Simulation summary

Compound; Space group; Theory; Modulus of rigidity (G) [GPa]; Young's modulus [GPa]; Poisson's ratio; Mass density [g/cm³]; Bulk modulus under hydrostatic loading [GPa]; Universal elastic anisotropy (AU)
HfAuIn; F-43m, no. 216; DFT (r2SCAN); 59.8; 155; 0.29; 12.3; 125; 0.24
Hf₄CS₅; C2/m, no. 12; DFT (r2SCAN); 63.2; 153; 0.21; 7.83; 85.8; 0.37